DFT results

Task: estimate the r2SCAN meta-GGA result for double perovskite La₂MnNiO₆(010) (P2₁/c, No. 14) (film 10.8 angstroms in thickness).
Answer: electron affinity 4.31 eV

Task: estimate the SevenNet-0 (machine-learned potential) result for InNi₂U(110) (Fm3̄m, No. 225) (film 6.8 angstroms in thickness).
Answer: specific surface energy 1.16 J m-2

Task: estimate the DFT (PBEsol) result for HfNi2Ru4Zn (Amm2).
Answer: DOS within ~0.4 eV of EF 0.960 states/eV per atom, arithmetic mean of the Voigt and Reuss shear moduli 80.71 GPa, E_VRH 216.5 GPa, highest zone-center phonon frequency of the computed cell 251.2 cm⁻¹, energy of mixing ΔE_mix (reference states: HfNi₆Zn and HfRu₆Zn, both in space group P6̄m2) 7.992 meV/atom and VRH Poisson's ratio 0.342

Q: What does DFT (PBEsol) give for a neutral Rh interstitial in Ga₆Rh₄Sr (P6̄m2, No. 187) (33-atom simulation cell)?
A: The DOS within ~0.4 eV of EF is 0.434 states/eV per atom.

Task: estimate the r2SCAN meta-GGA result for Tl incorporated on the Rb sublattice in Cu₂I₃Rb (Pnma, No. 62) (1 out of 8).
Answer: substitution energy E_sub 2.01 eV

Q: What does r2SCAN meta-GGA give for SnTe₃(110) (P4/nmm, No. 129) (film 9.3 angstroms in thickness)?
A: The specific surface energy is 0.19 J m-2.

Task: estimate the r2SCAN+SOC result for Ti2NbCN2 (I4mm).
Answer: DOS within ~0.2 eV of EF 0.314 states/eV per atom

Task: estimate the AM05 result for Ag2Ga2TeSe3 (Fmm2).
Answer: V/N 26.7 Å3/atom

Task: estimate the DFT (PBEsol) result for Ru substituting for Ti in TiAu4 (C2/m) (1 in 6).
Answer: spin polarization around the Fermi energy -1.67 %

Task: estimate the HSEsol result for AuNiPt₄ (P4/mmm, No. 123) (remark: doubtful).
Answer: total magnetic moment per atom 0.32 μ_B/atom

Q: What does MS-B86bl give for the (100) surface of MgHg2Zn2Se5 (I-4m2) (4.2 Å film) (remark: doubtful: it includes the strain energy of another functional's geometry)?
A: The specific surface energy is 0.14 J m-2.

Q: What does r2SCAN meta-GGA give for a neutral P vacancy in K4AgAuP2 (C2/m) (32-atom cell, from the pure elements)?
A: The E_form is 3.17 eV.